Simulation summary

formula & symmetry & system & method & remark & result \\
\hline
Ir$_{3}$ScSi$_{7}$ & R$\bar{3}$c, rhombohedral & r2SCAN structure & DFT-PBEsol & its Fermi surface is small, so slight doping could change this greatly & resistivity–mean free path product for transport along a, constant-λ approximation 188 ×10⁻¹⁶ Ω m²; ρ₀λ product along c (constant mean free path approximation) 284 ×10⁻¹⁶ Ω m²; product of bulk resistivity and electron mean free path ρ$_{0λ}$ (constant λ, conductivity averaged over directions) 212 ×10⁻¹⁶ Ω m² \\
Si(111), with one CH3 on each top Si atom & - & recoil ejection of CH3 from the surface, kick along the outward normal to the group CH3 as a whole, which has 1 C-Si bond to the surface and whose C lies 0.40 Å below the highest atom, 1.15 nm² cell at 0 K, one trajectory after a recoil of 3.687 eV & r²SCAN molecular dynamics & - & increase in potential energy at t = 8.21 fs 1.02 eV; increase in potential energy at t = 18.71 fs 2.14 eV; increase in potential energy at t = 32.21 fs 2.81 eV; increase in potential energy at t = 51.71 fs 3.23 eV; increase in potential energy at t = 77.21 fs 3.33 eV \\
free-standing (10$\bar{1}$0)-cut membrane of corundum-structured Al$_{2}$O$_{3}$ (R$\bar{3}$c) comprising 12 cationic layers & - & indexed on a 4.8 × 4.8 × 13.0 Å cell, at +2% biaxial strain, bare & r²SCAN+rVV10 & not checked against measurements & σ$_{11}$ for bulk material strained to match the film (axis 1 along the 4.84 Å in-plane cell edge, tension positive) 9.96 GPa; bulk stress σ$_{yy}$ at the same strain (y in-plane and perpendicular to the 4.84 Å cell edge, tension positive) 10.62 GPa; in-plane shear stress along the 4.84 Å cell axis (absolute value, bulk reference at the same strain) 0.00 GPa; longitudinal surface stress along the 4.84 Å edge of the surface cell (negative if compressive) 0.07 N/m; surface stress f$_{⊥}$ (perpendicular to the 4.84 Å cell edge, positive for tension) -2.35 N/m; absolute in-plane shear surface stress parallel to the 4.84 Å cell edge 0.00 N/m \\
amorphous In-Ga oxide (In:Ga = 1:2) & - & O atom (bonded to 1 In and 2 Ga; 3.36 Å from the defect) (the higher in coupling of 2 such) at an O vacancy (charge 0; the missing O was bonded to 1 In and 2 Ga; nearest metals Ga at 1.6 Å, Ga at 1.7 Å, In at 2.2 Å, In at 3.3 Å and Ga at 3.5 Å) & LAK on r²SCAN geometries & such values missed their lab check; a learned potential made the glass & nuclear quadrupole coupling constant C_Q of ¹⁷O 4.60 MHz \\
gaseous TaFCl3 & - & name: trichlorofluorotantalum & ωB97X-D3(BJ) & - & zero-point energy 0.155 eV; lowest vibrational frequency in the harmonic approximation 75 cm-1; harmonic wavenumber of the highest-frequency mode 679 cm-1 \\
alpha-Ge & - & monovacancy, net spin 1 μB at charge -1 and 2 μB at charge -2, in a metastable form at charge -1 & hybrid DFT (HSE06) & the spin is unsure; less sure for a partly filled level; depends on the cell's size; such energies were too low in their lab check & vertical PL energy, conduction band electron captured by the defect at q = -1 0.43 eV; Franck-Condon photoionization energy for electron release from charge -2 0.48 eV; vertical luminescence energy for valence-band hole capture, initial defect charge -2 0.31 eV; E$_{opt}$ (vertical), hole photoionization to the valence band from charge -1 0.36 eV \\
the gas-phase reaction Mo(NtBu)2I2 → Mo(NtBu)2I + I & - & - & PBE0-D3(BJ) & - & bond dissociation enthalpy at 298 K 289.0 kJ/mol; ΔrS(298 K, 1 bar) 150 J/(mol K) \\
elementary step CH$_{2}$CHCHCH$_{2}$* + O* → CH$_{2}$CHCHCH* + OH* on Ru(10$\bar{1}$5) & - & - & r²SCAN+rVV10//rev-vdW-DF2 & the same calculation in rev-vdW-DF2 missed its lab check & E$_{act}$ vs. separately adsorbed reactants 1.96 eV \\
wz-ZnO with La and compensating vacancies on 8.33% and 4.17% of the cation lattice sites, respectively & - & stress-free, one quasi-random Zn42La4O48 cell & hybrid DFT (HSE06) & this method missed its lab check & computed band gap E$_{g}$ (counting any defect levels) 2.82 eV \\
adsorbate-free Pt(111) & - & one impact of a neutral 6.8 eV Xe atom, incident at 30° from the normal, on a line that passes 0.92 Å from Pt at the top and 1.86 Å from Pt at the top, slab at 0 K, at the moment of the greatest force on the projectile & RPBE on r²SCAN geometries & not checked against measurements; one trajectory, not a mean & potential energy referenced to the undisturbed surface and a distant projectile 4.78 eV \\
the aqueous cleavage of the Si-O bond of SiF2-O in the ring SiF2O(SiH2O)2 (a cluster model of strained SiO2) by HF2⁻ & - & 3 further explicit waters, etchant at 1 mol/L, associative path & r²SCAN-D4/SMD//B3LYP-D4 & this method missed its lab check & ΔG(separated reactants → adduct IM3) at 25 °C 0.1 kJ/mol; ΔG(separated reactants → TS4) at 25 °C (H transfer with Si–O bond breaking) 5.5 kJ/mol; ΔG$_{PC}$ relative to isolated reactants (T = 25 °C) -40.9 kJ/mol \\
Sc-doped wurtzite AlN with Sc on 50% of cation sites & - & (0001) film at 0% biaxial strain, one quasi-random Al24Sc24N48 cell, single domain & DFT (r2SCAN) & not checked against measurements & piezoelectric coefficient e$_{33}$ 3.60 C/m2; piezoelectric coefficient e$_{31}$ -0.85 C/m2; piezoelectric coefficient e$_{15}$ -0.12 C/m2; clamped-film piezoelectric coefficient e$_{31}$,f -4.69 C/m2 \\
gaseous SiF4(py) & - & name: tetrafluoro(pyridine)silicon & ωB97M-V without VV10//ωB97X-D3(BJ) & - & permanent electric dipole moment 7.82 D \\
NH$_{3}$-facilitated water attack on cluster-modeled GeO$_{2}$ (Ge(OH)$_{3}$-OGe(OH)$_{3}$) with Ge-O bond rupture in an aqueous medium & - & 3 further explicit waters, etchant at 1 mol/L, associative path & LC-ωPBE-D3(BJ)/SMD//B3LYP-D4 & this method missed its lab check & Gibbs free energy barrier at 25 °C (largest rise from the reactants or any preceding minimum) 36.0 kJ/mol; log10 of the reaction rate per bond in 1/s from the Eyring equation at 25 °C with 1 M etchant 6.5 \\
AlSc & Pm$\bar{3}$m, cubic & one F atom captured by the Al monovacancy, F next to 1 Al and 4 Sc, including the vacancy's formation, F taken from HF with release of H2, removed Al referred to the pure element & r²SCAN+rVV10 on rescaled r²SCAN geometries & not checked against measurements & solution energy E$_{sol}$ excluding zero-point energy -0.27 eV; E$_{sol}$ incl. r2SCAN ZPE -0.33 eV \\
non-crystalline Si$_{3}$N$_{4}$ with 4.3 surface NH$_{2}$ and 4.3 surface NH per square nanometer & - & reaction Ru(tmm)(CO)3 → Ru(tmm)(CO)2* + CO (Ru(tmm)(CO)3 = tricarbonyl(trimethylenemethane)ruthenium) at a full inhibitor layer of HCOOH (bound by HCOOH + NH2* → CHO2* + NH3; 4.3 per nm²), 1.16 nm² cell & optB88-vdW//r²SCAN+rVV10 & not checked against measurements; an unconfirmed saddle; its edge-sharing tetrahedra may be unusually reactive; one patch of a glass that a learned potential made; the slab has a lower form & saddle-point energy relative to the isolated reactants 0.85 eV; activation barrier relative to the adsorbed state 1.65 eV; ΔE$_{TS}$ = E$_{TS}$(with inhibitor) − E$_{TS}$(without inhibitor), best site on each surface 0.15 eV \\
reaction YH$_{2}$(NH$_{2}$)(g) → YH$_{2}$(g) + NH$_{2}$(g) & - & - & ωB97M-V//ωB97X-D3(BJ) & not checked against measurements & BDE at 0 K 4.42 eV \\
an adlayer of atomic C on Si-terminated hexagonal MoSi2(10-11) & - & 1.07 nm² cell & rev-vdW-DF2 & not checked against measurements; the surface itself rearranges; lies above a mixture of thinner and denser layers in rev-vdW-DF2 & adsorbate formation energy averaged over the layer, 9.4 nm⁻², with chemical potentials set by CH$_{4}$(g) and H$_{2}$(g) 2.20 eV \\
amorphous In-Ga oxide (In:Ga = 2:1) & - & In atom (with a share of the trapped electrons; neighbours O at 2.08, 2.10 and 2.12 Å; nearest metal In at 2.90 Å; 3.64 Å from the defect) at interstitial H (charge -1; as a hydroxyl; nearest metals Ga at 2.3 Å, In at 2.6 Å, Ga at 2.7 Å, In at 3.0 Å and Ga at 3.5 Å) & HSE06 on r²SCAN geometries & such values missed their lab check, which had only other elements; a learned potential made the glass; it may ionize in a larger cell; metals trap two of the electrons, and in HSE06 such forms are almost never as stable as charge +1; includes a lasting rearrangement of the glass & ¹¹⁵In C_Q 207 MHz; quadrupolar asymmetry 0.46 \\
corundum-type Ga$_{2}$O$_{3}$ & - & interstitial tantalum, with the pure elements as reservoirs & rev-vdW-DF2 with HSE06 band edges & a lower state may be missing; an unsure finite-size correction; not checked against measurements & E$_{form}$ (E$_{F}$ at midgap) -1.30 eV; defect charge state q (E$_{F}$ at midgap) 5 e \\
aqueous equilibrium [MoO3(OH)]⁻ + H3PO4 + H2O ⇌ [MoO2(HPO4)(OH)(H2O)2]⁻ & - & ligand, in any protonation state: phosphate & ωB97M-V/C-PCM//B3LYP-D4 with no outer waters & not checked against measurements, and ωB97M-V/SMD's mean absolute error on binding constants is 8.1 log units & log K$_{eq}$ at 25 °C 2.8 \\
the second transition state in the aqueous cleavage of the Si-O bond of Si(OH)3-OSiH3 (a cluster model of SiO2) by HF & - & 4 further explicit waters, etchant at 1 mol/L, associative path; at this point: H transfer & ωB97M-V/SMD//B3LYP-D4 & - & WBI of the Si–O bond to the leaving group 0.41; intrinsic atomic orbital partial charge on the central silicon atom 1.91 e; intrinsic atomic orbital (IAO) charge of the departing oxygen -0.90 e \\
vasilite (Pd$_{16}$S$_{7}$) & - & r2SCAN structure & DFT-PBEsol & - & average carrier speed at the Fermi level 1.91 ×10⁵ m/s \\
amorphous InZnO_x (In/Zn = 1/2) & - & O atom (bonded to 3 In and 1 Zn; 3.51 Å from the defect) at interstitial H (charge -1; as a hydroxyl; nearest metals Zn at 2.4 Å, Zn at 2.5 Å, In at 2.6 Å, In at 2.6 Å and In at 2.8 Å) & LAK on r²SCAN geometries & such values missed their lab check; a learned potential made the glass; it may ionize in a larger cell; metals trap two of the electrons, and in HSE06 such forms are almost never as stable as charge +1; includes a lasting rearrangement of the glass & nuclear quadrupole coupling constant C_Q of ¹⁷O 2.13 MHz \\